compound; symmetry; system; method; remark; result
PbFCl-type CeOCl; P4/nmm; -; PBEsol+SOC; -; "density of electronic states g(E) within roughly 0.4 eV on either side of the Fermi level 2.245 states/eV per atom; largest atomic spin magnetic moment 0.881 μB; largest orbital moment magnitude on any atom 1.161 μB"
MgZrIn₆; P4/mmm; Cu atom occupying a Mg lattice site, 1 of 4 replaced; vdW-DF3-opt1; -; density of electronic states g(E) within roughly 0.4 eV on either side of the Fermi level 0.481 states/eV per atom
V₇Al; Cmmm; -; PBEsol; -; density of electronic states g(E) within roughly 0.4 eV on either side of the Fermi level 1.217 states/eV per atom
Y₂Hf₃Zn₂; R3m; Al atom occupying a Zn lattice site (next to 4 Hf, 4 Y and 3 Zn), 1 of 8 replaced; TM; -; density of electronic states g(E) within roughly 0.4 eV on either side of the Fermi level 0.718 states/eV per atom
AgCu₄; P4/nmm; Co atom occupying a Cu lattice site (site 3 of 4), x_Co = 12.5%; HSE06; -; "density of electronic states g(E) within roughly 0.4 eV on either side of the Fermi level 0.266 states/eV per atom; spin polarization near the Fermi level -12.03 %; total spin moment per cell 2.26 μB; largest atomic spin magnetic moment 2.377 μB"
Zr₂TiPdTe₈; Pm; -; rVV10; -; density of electronic states g(E) within roughly 0.4 eV on either side of the Fermi level 0.528 states/eV per atom
Sn2GeSi; Ama2; neutral Si-on-Ge antisite, 32-atom cell; optPBE-vdW; -; density of electronic states g(E) within roughly 0.4 eV on either side of the Fermi level 0.132 states/eV per atom
Zr₆TiC₇; R3̄m; neutral interstitial N atom, 42-atom supercell; r2SCAN; -; density of electronic states g(E) within roughly 0.4 eV on either side of the Fermi level 0.192 states/eV per atom
HfSb₂; P4/nmm; Ta atom occupying a Hf lattice site, 1 of 8 replaced; r2SCAN+SOC; -; density of electronic states g(E) within roughly 0.4 eV on either side of the Fermi level 0.321 states/eV per atom
NaLiFe₂P₂; P4mm; Se atom occupying a P lattice site (site 2 of 2), 1 of 8 replaced; MS-B86bl; doubtful: the cell isn't fully relaxed; density of electronic states g(E) within roughly 0.4 eV on either side of the Fermi level 0.448 states/eV per atom
Nb₃Mo₃SnGe; R3; Sb atom occupying a Sn lattice site, 1 of 4 replaced; PBEsol; -; density of electronic states g(E) within roughly 0.4 eV on either side of the Fermi level 0.454 states/eV per atom
HfZrTaSe6; P3m1; Bi substituting for Ta, 1 in 4; rev-vdW-DF2; -; density of electronic states g(E) within roughly 0.4 eV on either side of the Fermi level 0.218 states/eV per atom
Zn₃Ga₅; R3̄m; Cd atom occupying a Zn lattice site, 1 of 12 replaced; BEEF-vdW; -; density of electronic states g(E) within roughly 0.4 eV on either side of the Fermi level 0.379 states/eV per atom
La₃AgN; Cmcm; -; r2SCAN; -; density of electronic states g(E) within roughly 0.4 eV on either side of the Fermi level 0.860 states/eV per atom
PdZn₅; P6̄2m; neutral Zn-site vacancy (next to 3 Pd and 9 Zn), 36-atom supercell; HSE06; -; density of electronic states g(E) within roughly 0.4 eV on either side of the Fermi level 0.240 states/eV per atom
Ca₂MgAu₄Ga₃; P4̄m2; Cu atom occupying an Au lattice site (site 1 of 3), 1 of 16 replaced; LDA; -; density of electronic states g(E) within roughly 0.4 eV on either side of the Fermi level 0.461 states/eV per atom
Hf₃Ti₄TaN₈; R3̄m; neutral Ti-on-Hf antisite defect, 32-atom supercell; vdW-DF2; -; density of electronic states g(E) within roughly 0.4 eV on either side of the Fermi level 0.427 states/eV per atom
Pt8In2P; Cmmm; Pb substituting for In, 1 in 6; HSE12s; -; density of electronic states g(E) within roughly 0.4 eV on either side of the Fermi level 0.312 states/eV per atom
HfNiAuAl; P3̄m1; neutral Hf-site vacancy, 32-atom supercell; MS-PBEl; -; density of electronic states g(E) within roughly 0.4 eV on either side of the Fermi level 0.441 states/eV per atom
Ca₂Pt₃Sb; R3̄m; neutral Sb-on-Ca antisite defect, 24-atom supercell; MS1; -; density of electronic states g(E) within roughly 0.4 eV on either side of the Fermi level 0.384 states/eV per atom
CeSeH; P6₃/mmc; I atom occupying a Se lattice site, 1 of 8 replaced; SOGGA; -; "density of electronic states g(E) within roughly 0.4 eV on either side of the Fermi level 2.172 states/eV per atom; spin polarization near the Fermi level 73.24 %; total spin moment per cell 8.233 μB; largest atomic spin magnetic moment 0.901 μB"
Sc2Zn3In3; Pmmm; -; optB88-vdW; -; density of electronic states g(E) within roughly 0.4 eV on either side of the Fermi level 0.490 states/eV per atom
Ti₆PtSn; Pm3̄; -; r2SCAN+SOC; -; density of electronic states g(E) within roughly 0.4 eV on either side of the Fermi level 1.061 states/eV per atom
4H hexagonal Ag; -; -; rev-vdW-DF2; doubtful: the k-mesh, or the interpolation on it, may be too coarse; density of electronic states g(E) within roughly 0.4 eV on either side of the Fermi level 0.276 states/eV per atom